Calculated properties

Ti$_{4}$Cu$_{2}$O (titanium copper oxide) [Fd$\bar{3}$m] by HSE → density of states N(E) averaged over approximately E$_{F}$ ± 0.4 eV 0.344 states/eV per atom, spin polarization ratio near the Fermi energy -13.84 %, highest spin moment of any atom 0.481 Bohr magnetons
Ba$_{2}$Ga$_{3}$Si (barium gallium silicide) [P$\bar{6}$m2] by r2SCAN+SOC → density of states N(E) averaged over approximately E$_{F}$ ± 0.2 eV 0.525 states/eV per atom
LuSeH [P$\bar{6}$m2] by HSE → atomic volume 16 Å³/atom
ordered In$_{0.5}$Al$_{0.5}$Sb (100) [P$\bar{4}$m2], 20.2 Å slab by r²SCAN → E$_{vac}$ − E$_{VBM}$ 4.8 eV
In$_{5}$CP$_{3}$N [Cm] by GGA-PBEsol → atomic volume 18 Å³/atom
LiLaGe$_{2}$ (lithium lanthanum germanide) [Pnma], (001) surface, 10.8 Å slab by GGA-PBEsol → surface energy γ 1.1 J/m^2
Pt$_{5}$PdGe$_{2}$Si [Amm2] by r2SCAN-L → calculated electronic band gap 0.0 eV
Ta4W4Mo3 [C2/m] by MACE-MPA-0 (machine-learned potential) → G$_{Hill}$ 106.5 GPa, polycrystalline Young's modulus (Hill) 286.5 GPa, Poisson's ratio (Voigt–Reuss–Hill average) 0.346, longitudinal sound velocity v$_{l}$ (polycrystalline) 5.341 km s⁻¹, shear sound speed (polycrystalline) 2.594 km s⁻¹, Debye characteristic temperature from elastic data 339.7 K
Fr2AgInCl6 [Fm-3m], neutral Cl vacancy, 40-atom cell, from the pure elements by r2SCAN+D4 → formation enthalpy 3.1 eV
ordered Mg$_{0.4}$Cd$_{0.2}$Zn$_{0.4}$Te (100) [I$\bar{4}$m2], 6.7 Å slab by HSE → mean NN distance 2.689 Å, z$_{max}$ − z$_{min}$ of the slab's atomic positions 4.896 Å, minimum nearest-neighbour distance 2.621 Å
intermetallic La$_{4}$RuAu (100) [C2/c], 8.3 Å slab by r2SCAN+SOC → work function φ 2.5 eV
InCrO2 [R-3m] by GGA-PBEsol → ΔH$_{f}$ -1.5 eV atom⁻¹
intermetallic Ti$_{2}$CrCo [Fm$\bar{3}$m] by GGA-PBEsol → Debye characteristic temperature from elastic data 462.1 K
intermetallic Y$_{3}$Ir$_{2}$Pd [C2/m], cadmium substitutional on palladium, sublattice concentration 1/4 by r²SCAN → density of states N(E) averaged over approximately E$_{F}$ ± 0.4 eV 0.461 states/eV per atom
ordered Cd$_{0.25}$Hg$_{0.75}$S$_{0.25}$Te$_{0.75}$ [R3m], indium substitutional on cadmium, sublattice concentration 1/4 by r2SCAN+rVV10+SOC (remark: doubtful: it includes the strain energy of another functional's geometry) → substitution energy 0.6 eV
NaCa$_{3}$RuO$_{6}$ (sodium calcium ruthenium oxide) [R$\bar{3}$c], manganese substitutional on ruthenium, sublattice concentration 1/4 by PBEsol+DMFT (remark: not the ground state) → maximum PM-phase persistent d-shell moment 2.954 Bohr magnetons, max. instantaneous d moment 3.182 Bohr magnetons
Ba1 F6 Sn1 [Fm-3m], neutral copper in an interstitial position, supercell size: 32 atoms by AM05 → total spin moment m$_{s}$ of the cell 1 Bohr magnetons, highest spin moment of any atom 0.547 Bohr magnetons
Sc6P2As3Sb [C2/m] by GGA-PBEsol → Debye characteristic temperature from elastic data 415.1 K
Ta8Mo [I4/mmm], neutral H interstitial, 27-atom cell by r2SCAN+SOC → density of states N(E) averaged over approximately E$_{F}$ ± 0.4 eV 1.116 states/eV per atom
RhAgF$_{6}$ (rhodium silver fluoride) [R$\bar{3}$], antimony substitutional on silver, sublattice concentration 1/4 by r²SCAN → lattice constant a 5.096 Å, length of lattice vector c 14.61 Å, mean distance between the dopant and its 6 nearest neighbours 2.186 Å, change in average atomic volume 2.840 %
ordered HfPtS$_{1.5}$Se$_{2.5}$ [Cm], 2D sheet, 1-layer-thick film by sX-LDA → calculated minimum direct energy gap 1.148 eV
intermetallic Pt$_{3}$NiAl$_{5}$ (11$\bar{2}$0) [P3m1], 6.2 Å slab by r²SCAN → mean NN distance 2.438 Å, z$_{max}$ − z$_{min}$ of the slab's atomic positions 4.485 Å, minimum nearest-neighbour distance 2.387 Å
ordered Hf$_{0.5}$Ti$_{0.5}$WO$_{4}$ [Imm2], neutral tungsten-site vacancy (site 1 of 2), 36-atom supercell, elemental reference states by HSE (remark: doubtful: it includes the strain energy of another functional's geometry) → formation enthalpy -0.8 eV
Zr10Ga3Bi3 [P-62m], neutral Zr vacancy (next to 2 Bi, 3 Ga and 10 Zr), 32-atom cell by GGA-PBEsol → density of states N(E) averaged over approximately E$_{F}$ ± 0.4 eV 0.676 states/eV per atom